Computed values

AlCpI2 adsorbed on Al-terminated θ-CuAl2(001) / detailed balance with unit sticking on RPBE//rev-vdW-DF2 (remark: the same calculation in rev-vdW-DF2 missed its lab check on binding energies; an adsorbate has partly split) / log10(k_des/s⁻¹) at 200 °C: 6.5 / log10(k_des/s⁻¹) at 300 °C: 8.3 / log10(k_des/s⁻¹) at 400 °C: 9.5
4L-MoSe2 with stacking order AbA-BaB-AcA-CaC, site letters run upward through the stack, cations lowercase and anions uppercase / rev-vdW-DF2 with spin-orbit coupling (remark: not checked against measurements) / energy of the valence band top at the Gamma point measured from the vacuum level above: -5.250 eV / fraction of the VBM probability density in layer 1 from the bottom: 5 % / fraction of the VBM probability density in layer 2 from the bottom: 31 % / fraction of the VBM probability density in layer 3 from the bottom: 50 % / fraction of the VBM probability density in layer 4 from the bottom: 14 % / conduction band edge Ec at 0.56 of the Γ–K distance from the zone center, relative to the vacuum level on the upper side: -4.340 eV
pristine am-InGaZnO4 surface, O atom (bonded to C and Si, and to Zn of the surface) of intact adsorbed Si(OEt)4, areal coverage of 0.86 per square nanometer / PBEsol ΔSCF on r2SCAN+rVV10 geometries (remark: its lab check passed, but had no case like this; one small patch, and a learned potential made the glass; at best metastable, as a reacted form is lower) / EB(O 1s) (adsorbate-free surface E_vac = 0, calibrated to one experimental line): 538.25 eV / O 1s chemical shift referenced to the substrate's own O 1s line: 2.16 eV
the gas-phase dissociative electron attachment e⁻ + SrCl → Sr + Cl⁻ / PBE0-D3(BJ)//ωB97X-D3(BJ) (remark: not checked against measurements) / thermochemical reaction threshold ΔE(0 K): 0.83 eV